With harmonic transition-state theory on r2SCAN+rVV10//rev-vdW-DF2, we obtain for conversion of the ring species cyclo[CCCHCHCHCH]* to cyclo[CCCCHCHCH]* with release of H* onto Mo(321) (remark: the same calculation in rev-vdW-DF2 missed its lab check on barriers) a log10 of the forward rate constant in s⁻¹ at 200 °C of 5.3, a log10 of the forward rate constant in s⁻¹ at 300 °C of 6.6, a log10 of the forward rate constant in s⁻¹ at 400 °C of 7.6 and a log₁₀(k_−1/s⁻¹), reverse step, per site with θ = 1 for each reacting adsorbate, T = 300 °C of 4.0.
With harmonic transition-state theory on rev-vdW-DF2, we obtain for the reaction NH2NH* → NH2N* + H* on Ru(10-15) (remark: this method missed its lab check on barriers) a log10 of the forward rate constant in s⁻¹ at 200 °C of 4.0, a log10 of the forward rate constant in s⁻¹ at 300 °C of 5.9, a log10 of the forward rate constant in s⁻¹ at 400 °C of 7.2 and a log₁₀(k_−1/s⁻¹), reverse step, per site with θ = 1 for each reacting adsorbate, T = 300 °C of 2.8.
Calculations on the H₂O₂ + Cl → OOH + HCl reaction with all species adsorbed on Rh(111) with harmonic transition-state theory on rev-vdW-DF2 (remark: this method missed its lab check on barriers; only an estimate, as no saddle converged) yield a log10 of the forward reaction rate per site in s⁻¹ at unit coverages and 200 °C of 2.0, a log10 of the forward reaction rate per site in s⁻¹ at unit coverages and 300 °C of 4.1 and a log10 of the forward reaction rate per site in s⁻¹ at unit coverages and 400 °C of 5.6.